Simulation summary

DFT-PBEsol predicts that tetragonal IrRhPt10 (I4/mmm) has a N(E) within ~0.4 eV of E_F of 1.462 states/eV per atom.
DFT (LDA) gives In2Al2N3As (Cm) a N(E) within ~0.4 eV of E_F of 0.152 states/eV per atom.
optB86b-vdW gives orthorhombic Si2GeP4 (Imma) a N(E) within ~0.4 eV of E_F of 0.401 states/eV per atom.
WC gives fluorite-type NiSi2 a N(E) within ~0.4 eV of E_F of 0.277 states/eV per atom.
DFT-PBEsol predicts that Hf5ZrO6 (P-6) has a N(E) within ~0.4 eV of E_F of 0.064 states/eV per atom, a Hill-averaged shear modulus G_H of 133.5 GPa, a Hill Young's modulus E_H of 334.1 GPa, a highest phonon frequency at q = 0 for the cell used in the calculation of 550.2 cm^-1, a ZrO–HfO mixing energy (P-62m endmembers as reference) of -3.598 meV per atom and a ν_VRH of 0.251.
r2SCAN+rVV10 predicts that orthorhombic Ta2WVS8 (Pmm2) has a N(E) within ~0.4 eV of E_F of 0.302 states/eV per atom, a degree of spin polarisation around E_F of -14.08 % and a largest local spin magnetic moment μ_spin of 1.364 Bohr magnetons.
r2SCAN+rVV10 gives Co2Ni3Cu (P4/mmm) a N(E) within ~0.4 eV of E_F of 0.811 states/eV per atom, a degree of spin polarisation around E_F of -65.94 % and a largest local spin magnetic moment μ_spin of 1.983 Bohr magnetons.
TM gives Mo2IrCu (Fmmm) a N(E) within ~0.4 eV of E_F of 0.967 states/eV per atom.
DFT-r2SCAN predicts that hexagonal Ti3C2V (P6_3/mmc) has a N(E) within ~0.4 eV of E_F of 0.698 states/eV per atom.
BLYP gives orthorhombic MgSi (Pnma) a N(E) within ~0.4 eV of E_F of 0.277 states/eV per atom.
vdW-DF3-opt2 gives 3R-TaSe2 (R3m) a N(E) within ~0.4 eV of E_F of 0.666 states/eV per atom.
DFT (LDA) gives trigonal W2V2SSe7 (P3m1) (on the lattice of W2Mo2SSe7) a N(E) within ~0.4 eV of E_F of 0.339 states/eV per atom, a degree of spin polarisation around E_F of -11.62 % and a largest local spin magnetic moment μ_spin of 0.795 Bohr magnetons.